DFT results

According to r2SCAN meta-GGA, Au4 Ca2 Sr1 (space group Immm, orthorhombic) has a DOS at EF with SOC of 0.41 per eV per atom. According to r2SCAN meta-GGA, Au2 Ga5 Sr1 (space group Immm, orthorhombic) has a DOS at EF with SOC of 0.31 per eV per atom. At the r2SCAN meta-GGA level, Ce3ThPu2N6 (space group C2/m) shows a DOS at EF with SOC of 0.69 per eV per atom. According to r2SCAN meta-GGA, Mo1 V1 W6 (space group P4/mmm, tetragonal) has a DOS at EF with SOC of 0.36 per eV per atom. According to r2SCAN meta-GGA, Au1 Cu1 Sc1 Zn1 (space group F-43m, cubic) has a DOS at EF with SOC of 0.48 per eV per atom. According to r2SCAN meta-GGA, Au1 Cu1 Y2 (space group P21/m, monoclinic) has a DOS at EF with SOC of 0.71 per eV per atom. At the r2SCAN meta-GGA level, Au1 Ca1 Pd1 Y1 (space group Amm2, orthorhombic) shows a DOS at EF with SOC of 0.56 per eV per atom. According to r2SCAN+rVV10, Au2 Bi1 Ca2 (space group Cmmm, orthorhombic) has a DOS at EF with SOC of 0.25 per eV per atom. At the r2SCAN meta-GGA level, Ga4 Ru5 Ta1 (space group P4/mmm, tetragonal) shows a DOS at EF with SOC of 0.56 per eV per atom. At the r2SCAN meta-GGA level, Ag1 Ba1 Sn1 (space group Imm2, orthorhombic) shows a DOS at EF with SOC of 0.21 per eV per atom. At the r2SCAN meta-GGA level, Ag1 Au2 Pd1 (space group P4/mmm, tetragonal) shows a DOS at EF with SOC of 0.30 per eV per atom. According to r2SCAN+rVV10, Ba6AsS2I3 (space group C2/m) has a DOS at EF with SOC of 0.41 per eV per atom.